DFT results

With r2SCAN on r2SCAN+rVV10 geometries, we obtain for an M-phase (P21/c) ZrO₂ (-111) film with 6 layers of metal ions and vacuum on both sides (bare, 1 Ce replacing Zr per 44 Å² cell, dopants in the outermost cation layer of the film) (remark: the same calculation in r2SCAN+rVV10 missed its lab check) a Ce dopant segregation energy referenced to the mid-film position, negative for favorable segregation of -0.936 eV per Ce.